Simulation summary

formula & space group & case & method & remark & result \\
\hline
pristine RuAl (110) facet & - & F atom (bonded to W, and to Ru of the surface) of intact adsorbed WF6, coverage 1.00 per nm² & r2SCAN ΔSCF on r2SCAN+rVV10 geometries & not checked against measurements; partly dissociated, with a bond stretched by over 18%; at best metastable, as a reacted form is lower & F 1s XPS chemical shift referenced to F bonded to W in the free WF6 molecule after addition of the adsorbate-free surface's work function -4.10 eV; initial-state F 1s chemical shift referenced to W-bonded F in the free WF6 molecule, after adding the surface's pre-adsorption work function -1.16 eV; screening term in ΔEB(F 1s) relative to W-bound F in WF6(g), with the adsorbate-free work function φ added to the Fermi-referenced EB -2.94 eV \\
hydroxyl-covered monoclinic HfO2(-111) with OH densities of 2.3 nm⁻² (terminal) and 2.3 nm⁻² (bridging) & - & F atom (bonded to Hf, and to Hf of the surface; one of 2 alike) of intact adsorbed HfF4, coverage 0.76 per nm² & PBEsol ΔSCF on r2SCAN+rVV10 geometries & not checked against measurements & F 1s binding energy shift relative to F bonded to Hf in gas-phase HfF4 -2.12 eV \\
clean Co(0001) & - & F atom (bonded to C; one of 6 alike) of intact adsorbed hexafluorobutadiene, coverage 1.19 per nm² & RPBE ΔSCF on r2SCAN+rVV10 geometries & not checked against measurements & F 1s binding energy shift relative to F bonded to C in gas-phase C4F6 (1.35 Å from its heavy neighbor), with the adsorbate-free surface's work function added -2.70 eV \\
non-crystalline Al2O3 carrying 7.2 OH per nm² of surface & - & F atom (in HF, which has no bond to the surface; bonded to H; donating an H bond to O) of reacted SF4 (split into F2OS (with O from the slab, with no bond to the surface), HF (with H from the slab, with no bond to the surface) and F (on Al)), coverage 0.90 per nm² & HSE06 ΔSCF on r2SCAN+rVV10 geometries & not checked against measurements; one small patch, and a learned potential made the glass; the surface is metastable, as it has a lower form; other products may be lower & ΔBE(F 1s) relative to the site-averaged value for F bonded to S in gas-phase SF4 -3.26 eV \\
Ir(111), with a quarter layer of O in fcc hollows (2×2) & - & F atom (bonded to Ir of the surface; F-surface Ir 1.94 Å) of reacted NF3 (split into NO (with O from the slab, with no bond to the surface) and 3 × F (on Ir)), coverage 0.98 per nm² & RPBE ΔSCF on r2SCAN+rVV10 geometries & not checked against measurements; other products may be lower & F 1s XPS chemical shift referenced to F bonded to N in the free NF3 molecule after addition of the adsorbate-free surface's work function -7.18 eV \\
clean Mo(110) & - & F atom (bonded to N; one of 3 alike) of intact adsorbed NF3, coverage 0.89 per nm² & PBEsol ΔSCF on r2SCAN+rVV10 geometries & not checked against measurements; at best metastable, as a reacted form is lower & F 1s XPS chemical shift referenced to F bonded to N in the free NF3 molecule after addition of the adsorbate-free surface's work function -4.04 eV \\
H/Si(100)-(2×1) (1 ML, one H per dimer atom) & - & F atom (bonded to Si of the surface; one of 2 alike) of reacted SF4 (split into F2S (on Si) and 2 × F (on Si)), coverage 0.85 per nm² & PBEsol ΔSCF on r2SCAN+rVV10 geometries & not checked against measurements; other products may be lower & ΔBE(F 1s) relative to the site-averaged value for F bonded to S in gas-phase SF4 -3.70 eV \\
non-crystalline SiO2 carrying 4.1 OH per nm² of surface & - & F atom (bonded to B; accepting 2 H bonds from O) of intact adsorbed BF3, coverage 0.69 per nm² & PBEsol ΔSCF on r2SCAN+rVV10 geometries & not checked against measurements; one small patch, and a learned potential made the glass; the surface is metastable, as it has a lower form; at best metastable, as a reacted form is lower & F 1s binding energy shift relative to F bonded to B in gas-phase BF3 -2.42 eV \\
sinoite (disilicon dinitride oxide) & - & complex formed by a N vacancy and a F-on-O substitution, charge -2, atom: F with 1 Si at 1.71 Å, part of the defect & r2SCAN ΔSCF & such values missed their lab check, which had only other elements & F 1s core-level binding energy shift relative to substitutional F on the O site in charge state +1 -6.03 eV; F 1s initial-state CLS vs. F_O (q = +1) -5.65 eV; final-state component of the F 1s CLS (vs. F_O with q = +1) -0.38 eV \\
clean W(110) & - & F atom (in F3Si; bonded to Si) of reacted SiF4 (split into F3Si (on W) and F (on W)), coverage 0.88 per nm² & PBEsol ΔSCF on r2SCAN+rVV10 geometries & not checked against measurements; other products may be lower & F 1s XPS chemical shift referenced to F bonded to Si in the free SiF4 molecule after addition of the adsorbate-free surface's work function -3.78 eV \\
clean Ru(0001) & - & F atom (bonded to 3 Ru of the surface) of reacted SF4 (split into F3S (on Ru) and F (on Ru)), coverage 0.99 per nm² & RPBE ΔSCF on r2SCAN+rVV10 geometries & not checked against measurements; other products may be lower & F 1s binding energy shift relative to the average over inequivalent F atoms bonded to S in gas-phase SF4, with the adsorbate-free surface's work function added -5.72 eV \\
zinc oxide (ZnO) & - & complex formed by a N-on-O substitution and a F-on-O substitution, charge 0, atom: F with 4 Zn at 2.11 to 2.32 Å, part of the defect & PBEsol ΔSCF on r2SCAN geometries & such values missed their lab check, which had only other elements & F 1s core-level binding energy shift relative to substitutional F on the O site in charge state +1 -0.47 eV \\
bare, distorted (100) surface of cubic TaN & - & F atom (bonded to Ta of the surface; one of 2 alike) of reacted octafluorocyclobutane (split into C4F6 (on Ta) and 2 × F (on Ta)), coverage 0.65 per nm² & r2SCAN ΔSCF on r2SCAN+rVV10 geometries & not checked against measurements; the thin slab distorts; the surface is metastable, as it has a lower form; the slab is probably too thin, so it may be 0.4 eV off; other products may be lower & F 1s XPS chemical shift referenced to F bonded to C in the free C4F8 molecule after addition of the adsorbate-free surface's work function -7.04 eV; initial-state F 1s chemical shift referenced to C-bonded F in the free C4F8 molecule, after adding the surface's pre-adsorption work function -3.71 eV; screening term in ΔEB(F 1s) relative to C-bound F in C4F8(g), with the adsorbate-free work function φ added to the Fermi-referenced EB -3.33 eV \\
InGaZnO4 & P2/m & Hf on In's site next to interstitial F, Ga and Zn ordered in rows, charge 0, on the In site with 6 O at 2.17 to 2.23 Å, atom: F with 1 Hf at 2.20 Å, 7 O at 2.27 to 2.69 Å, 2 Zn at 2.29 Å, 1 Ga at 2.32 Å and 2 In at 2.54 to 2.55 Å, part of the defect & HSE06 ΔSCF on r2SCAN geometries & such values missed their lab check, which had only other elements & F 1s core-level binding energy shift relative to substitutional F on the O site in charge state +1 -2.08 eV \\
NH2/NH-terminated β-Si3N4(0001) with 6.0 NH2 nm⁻² and 6.0 NH nm⁻² & - & F atom (bonded to N of the surface) of reacted F2 (split into FH2N (with NH2 from the slab, with no bond to the surface) and F (on Si)), coverage 0.67 per nm² & HSE06 ΔSCF on r2SCAN+rVV10 geometries & not checked against measurements; other products may be lower; less sure, as electrons probably drifted into a level that the hole pulls down & F 1s core-level shift with respect to F bound to another F in gaseous F2 -6.25 eV \\
OH-covered 4H-SiC (0001) face (one OH per topmost silicon atom) & - & F atom (bonded to Hf) of intact adsorbed HfF4, coverage 1.02 per nm² & PBEsol ΔSCF on r2SCAN+rVV10 geometries & not checked against measurements; an idealized termination & F 1s binding energy shift relative to F bonded to Hf in gas-phase HfF4 -3.83 eV \\